Within HSE06, Rh on Ge's site in rutile GeO2 (space group P42/mnm) (charge 0, spin 1/2, about D2h symmetry, nucleus: Ge with 6 O at 1.88 to 1.91 Å, 3.44 Å from the atom with the most spin, mean of 4 alike) is found to have a ⁷³Ge quadrupolar coupling constant of 15.6 MHz, a quadrupolar asymmetry parameter η_Q of 0.40 and a spin density integrated over the atom's Voronoi cell of 0.000 electrons.
A sulfur-for-oxygen substitution next to a germanium-for-silicon substitution in low quartz (SiO2) (charge +1, spin 1/2, about C1 symmetry, nucleus: Ge with 3 O at 1.70 to 1.72 Å and 1 S at 2.25 Å, part of the defect, 2.25 Å from the atom with the most spin) was studied in r2SCAN on HSE06 geometries, where its ⁷³Ge quadrupolar coupling constant equals -38.9 MHz and its spin density integrated over the atom's Voronoi cell equals -0.006 electrons.